tetragonal Zn2Pd9Hf (space group P4/mmm, No. 123), Au_Pd (site 3 of 4), 1 in 18 / HSE12s / density of electronic states g(E) within roughly 0.4 eV on either side of the Fermi level 0.492 states/eV per atom
orthorhombic CoLa2O4 / r2SCAN / density of electronic states g(E) within roughly 0.4 eV on either side of the Fermi level 0.140 states/eV per atom / DOS spin polarization near E_F -52.27 % / maximum site-projected spin moment 2.269 Bohr magnetons; vs experiment: ordered moment 2.9 μB (for Co)